First-principles data

formula; case; theory; remark; log10(kf/s⁻¹) at 200 °C; log10(kf/s⁻¹) at 300 °C; log10(kf/s⁻¹) at 400 °C
the reaction SiHCl3* → SiHCl2* + Cl* on Si-terminated tetragonal MoSi2(112) precovered with 3.6 (Cp) per nm²; 1.65 nm² cell; harmonic transition-state theory on RPBE//rev-vdW-DF2; "the barrier may be too high, as the path starts above the reactants' lowest state; the layer rearranges into a higher form than its reference, and a lower one may exist; the search may have missed a lower arrangement of the layer; DFT didn't follow the whole path; the reactant is unbound in this method, so this means little"; -20.6; -15.0; -11.0